DFT results

Q: What does r²SCAN, of the electrons alone, at long wavelengths give for Li₅Ca₄MgAs₅ in R3m?
A: The birefringence is 0.195 and the refractive index is 2.796.

Q: What does r²SCAN, of the electrons alone, at long wavelengths give for Na₂HfSe₃ in C2/m?
A: The birefringence is 0.378 and the refractive index is 2.480.

Experiment gives MoO3 (Pnma) a refractive index of 2.3.
Q: What does r²SCAN, of the electrons alone, at long wavelengths give for MoO3 in C2?
A: The birefringence is 0.579 and the refractive index is 2.372.

Task: estimate the r²SCAN, of the electrons alone, at long wavelengths result for InMoO₄ in C2/m.
Answer: birefringence 0.768 and refractive index 2.584

Q: What does r²SCAN, of the electrons alone, at long wavelengths give for CdIn2Te4 in I-42m?
A: The birefringence is 0.023 and the refractive index is 2.930.

Q: What does r²SCAN, of the electrons alone, at long wavelengths give for ZrTi₂S₆ in C2/m?
A: The birefringence is 1.278 and the refractive index is 3.500.

Task: estimate the r²SCAN, of the electrons alone, at long wavelengths result for BaSb₂Se₄ in P2₁/c.
Answer: birefringence 0.536 and refractive index 3.109

Q: What does HSE06, of the electrons alone, at long wavelengths give for Na2BaMg(PO4)2 in P-3m1?
A: The birefringence is 0.004 and the refractive index is 1.616.

Q: What does HSE06, of the electrons alone, at long wavelengths give for LiLuTi₂O₆ in R3?
A: The birefringence is 0.177 and the refractive index is 2.033.

Task: estimate the r²SCAN, of the electrons alone, at long wavelengths result for LiRaBr₃ in Pm3̄m.
Answer: birefringence 0.000 and refractive index 1.893

Q: What does r²SCAN, of the electrons alone, at long wavelengths give for LiZnP in F-43m?
A: The birefringence is 0.000 and the refractive index is 2.956.

Q: What does r²SCAN, of the electrons alone, at long wavelengths give for NaLiS in P6₃/mmc?
A: The birefringence is 0.089 and the refractive index is 1.918.

Task: estimate the r²SCAN, of the electrons alone result for BaHgO₂ in Pnnm.
Answer: birefringence 0.178 and refractive index 1.992

Task: estimate the r²SCAN, of the electrons alone, at long wavelengths result for barium hexaselenohypodiphosphate in P2₁/c.
Answer: birefringence 0.109 and refractive index 2.384

When Na3AlF6 (cryolite) is measured, the refractive index is 1.339 (at 589 nm, single listed value). When Na3AlF6 (cryolite, P21/c) is measured, the size of the birefringence is 0.001 (single crystal, at 589 nm).
Task: estimate the r²SCAN, of the electrons alone, at long wavelengths result for sodium hexafluoroaluminate in Fm3̄m.
Answer: birefringence 0.000 and refractive index 1.350

Task: estimate the r²SCAN, of the electrons alone, at long wavelengths result for LaTeCl in Pnma.
Answer: birefringence 0.114 and refractive index 2.720

Task: estimate the r²SCAN, of the electrons alone, at long wavelengths result for ZrO(C₄O₄) in P4/m.
Answer: birefringence 0.224 and refractive index 1.878

Q: What does r²SCAN, of the electrons alone give for IrSBr in Pmmn?
A: The birefringence is 3.559 and the refractive index is 4.050.

Q: What does r²SCAN, of the electrons alone, at long wavelengths give for K₂Na₂Se₃S₃ in P1?
A: The birefringence is 0.838.

Task: estimate the r²SCAN, of the electrons alone, at long wavelengths result for Rb₂GeIBr₃ in Cm.
Answer: birefringence 0.393 and refractive index 2.169

Task: estimate the r²SCAN, of the electrons alone, at long wavelengths result for LaBiO₂Cl₂ in P4/nmm.
Answer: birefringence 0.164 and refractive index 2.223

Q: What does r²SCAN, of the electrons alone, at long wavelengths give for CsTlBi2S4 in R-3m?
A: The birefringence is 0.559 and the refractive index is 3.032.

Task: estimate the r²SCAN, of the electrons alone, at long wavelengths result for Ga₃AsO₆ in P3̄.
Answer: birefringence 0.109 and refractive index 1.948

Q: What does r²SCAN, of the electrons alone, at long wavelengths give for niobium dioxide chloride in Pnma?
A: The birefringence is 0.288 and the refractive index is 2.226.